LiOsO2F2 in #109 / r²SCAN / ρ: 7.04 g/cm^3 / decomposition energy (negative if stable): -25 meV atom⁻¹ / crystal binding energy relative to isolated atoms: 4.87 eV per atom
FeHfTaO6 in P42nm / GGA-PBE / ρ: 7.92 g/cm^3 / decomposition energy (negative if stable): 60 meV atom⁻¹ / crystal binding energy relative to isolated atoms: 6.80 eV per atom
L12 TiNi3 in #221 / r²SCAN / total magnetic moment per atom: 0.00 μB per atom
La3BiFe4O12 in #6 / r²SCAN linear response / magnon bandwidth from linear-response theory: 100 meV / paramagnetic Curie temperature θp from linear-response theory: -808 K / spin-wave velocity (linear response): 35.0 km/s
TiMnFe4Si2 in #141 / GGA-PBE / maximum magnetic moment on an individual atom: 2.43 μB / μ0M: 0.39 T / abs(P(EF)): 100 % / energy gain of the FM state over the most stable alternative spin configuration: 54 meV per magnetic atom
Tl3Zr2Br9 in #176 / DD-r²SCANH with spin-orbit coupling / DD-r2SCANH minimum direct gap minus fundamental gap: 0.02 eV
SmFeO3 in #161 / HSE / ρ: 7.21 g/cm^3; vs measured: SmFeO3 (Pnma): density = 7.239 g/cm³ (single crystal, X-ray density, X-ray diffraction)
CuMnO(PO4) in C2/c / r²SCAN+U / average volume per atom: 11.1 Å³ per atom
Bi2MgTiO6 in #146 / r²SCAN / total magnetic moment per atom: 0.00 μB per atom
BaLaFe7 in #166, transition: Curie / GGA-PBE / energy of the spin-disordered state relative to the magnetically ordered state: 181 meV per spin / local magnetic moment ratio m_disordered/m_ordered: 89 % / pressure change on spin disordering: -1.1 GPa
MgZrI4 in #156 / PBEsol, harmonic / PBEsol frequency of the lowest zone-center optical mode (imaginary given as negative): 12 1/cm / highest Γ-point phonon frequency without LO-TO splitting (PBEsol): 311 1/cm / lowest cell-doubling zone-boundary phonon frequency from PBEsol (imaginary frequencies given as negative): 7 1/cm / largest imaginary phonon frequency from PBEsol (shown as negative, 0 if none): 0 1/cm / ω_max (PBEsol phonons): 323 1/cm / PBEsol mean phonon frequency ⟨ω⟩: 125 1/cm
LiNb2Se in #129 / r²SCAN+rVV10 / average volume per atom: 16.1 Å³ per atom